Simulation summary

| formula | symmetry | system | functional | remark | result |
|---|---|---|---|---|---|
| MgScPt4Si2 | Amm2 | Pd substituting for Pt (site 2 of 2), 1 in 12 | PBEsol | - | density of states within about 0.4 eV of the Fermi level 0.305 states/eV per atom |
| MoSi7C8 | I-4m2 | - | PBEsol | - | density of states within about 0.4 eV of the Fermi level 0.269 states/eV per atom; spin polarisation near the Fermi level -0.04 %; largest spin moment on one atom 0.074 μB |
| HfPtNiZn | F-43m, No. 216 | neutral Pt-site vacancy (VPt), calculated in a cell of 32 atoms | r2SCAN+SOC | - | density of states within about 0.4 eV of the Fermi level 0.558 states/eV per atom |
| Ba4Co3NiGa8 | Cm, No. 8 | - | HSE06 | - | density of states within about 0.4 eV of the Fermi level 0.529 states/eV per atom |
| ZrTi3Sb2P2 | P3m1, No. 156 | neutral P-site vacancy (VP) (next to 6 Ti), calculated in a cell of 32 atoms | r²SCAN | - | density of states within about 0.4 eV of the Fermi level 0.546 states/eV per atom |
| scandium monogermanide (ScGe) | Cmcm, No. 63 | As dopant on a Ge site (AsGe), with 12.5% arsenic | r²SCAN | - | density of states within about 0.4 eV of the Fermi level 0.444 states/eV per atom |
| YRe4Si2 | P4_2/mnm, No. 136 | Ga dopant on a Si site (GaSi), 1 of 8 replaced | PBEsol | - | density of states within about 0.4 eV of the Fermi level 0.479 states/eV per atom |
| HfMn | Fd-3m, No. 227 | Mo dopant on a Hf site (MoHf), 1 of 12 replaced | PBEsol | doubtful | density of states within about 0.4 eV of the Fermi level 1.231 states/eV per atom; spin polarisation near the Fermi level -0.52 %; net spin moment of the cell 0.545 μB; largest spin moment on one atom 0.757 μB |
| Ti6Ge2Si | P31m | - | MS-B86bl | - | density of states within about 0.4 eV of the Fermi level 0.664 states/eV per atom |
| SrPtCuAs2 | P4/nmm | - | HSE06 | - | density of states within about 0.4 eV of the Fermi level 0.228 states/eV per atom |
| Hf5Ga2Sb | Fmmm, No. 69 | neutral Ga-site vacancy (VGa), calculated in a cell of 32 atoms | PBEsol | - | density of states within about 0.4 eV of the Fermi level 0.947 states/eV per atom |
| Mn2CoGe | F-43m, No. 216 | Cr dopant on a Ge site (CrGe), 1 of 8 replaced | r²SCAN | doubtful | density of states within about 0.4 eV of the Fermi level 0.405 states/eV per atom; spin polarisation near the Fermi level -4.96 %; net spin moment of the cell 64 μB; largest spin moment on one atom 3.724 μB |
| Ta6CoSn2 | P31m, No. 157 | - | PBEsol | - | density of states within about 0.4 eV of the Fermi level 0.661 states/eV per atom |
| Pd12In3Sn | P4/mmm, No. 123 | - | r²SCAN | - | density of states within about 0.4 eV of the Fermi level 0.670 states/eV per atom |
| Y2PdCuAl4 | Amm2 | Ni substituting for Cu, 1 in 4 | LDA | - | density of states within about 0.4 eV of the Fermi level 0.380 states/eV per atom |
| 3R-lithium titanium disulfide | - | - | WC | - | density of states within about 0.4 eV of the Fermi level 0.547 states/eV per atom |
| V8Ga2C3N3 | P-3m1, No. 164 | - | PBEsol | - | density of states within about 0.4 eV of the Fermi level 0.601 states/eV per atom |
| CrPtPdNi | F222, No. 22 | - | TM | - | density of states within about 0.4 eV of the Fermi level 1.016 states/eV per atom; largest spin moment on one atom 2.573 μB |
| V3C2 | Cmcm, No. 63 | Ti dopant on a vanadium site (Ti_V) (4-fold site), 1 of 18 replaced | HISS | - | density of states within about 0.4 eV of the Fermi level 0.286 states/eV per atom |
| CsCl-type iron monosilicide | - | Re dopant on a Fe site (ReFe), 1 of 16 replaced | r2SCAN+rVV10 | - | density of states within about 0.4 eV of the Fermi level 0.158 states/eV per atom |
| Ir4Pt5 | I4/mmm, No. 139 | - | PBEsol | - | density of states within about 0.4 eV of the Fermi level 1.377 states/eV per atom |
| Fe9Co2Pt | P4/mmm | neutral Co vacancy, 24-atom cell | HSE06 | - | density of states within about 0.4 eV of the Fermi level 0.337 states/eV per atom; spin polarisation near the Fermi level -40.60 %; net spin moment of the cell 59.39 μB; largest spin moment on one atom 3.245 μB |
| fluorite-type platinum dialuminide | Fm-3m, No. 225 | Ir dopant on a Pt site (IrPt), 1 of 8 replaced | LDA | - | density of states within about 0.4 eV of the Fermi level 0.404 states/eV per atom |
| DyFe4Cu3O12 | Im-3, No. 204 | Re dopant on a Fe site (ReFe), 1 of 8 replaced | HSE06 | doubtful: the cells may be in different spin or electronic states, so their differences needn't come from the stated change | density of states within about 0.4 eV of the Fermi level 0.067 states/eV per atom |
| NbSe2 | P63/mmc | Ge substituting for Nb (site 1 of 2), 1 in 12 | rVV10 | - | density of states within about 0.4 eV of the Fermi level 0.630 states/eV per atom |
| karelianite (vanadium sesquioxide) | - | In dopant on a vanadium site (In_V), 1 of 16 replaced | r2SCAN+rVV10 | - | density of states within about 0.4 eV of the Fermi level 0.438 states/eV per atom; spin polarisation near the Fermi level 99.22 %; net spin moment of the cell 30 μB; largest spin moment on one atom 1.700 μB |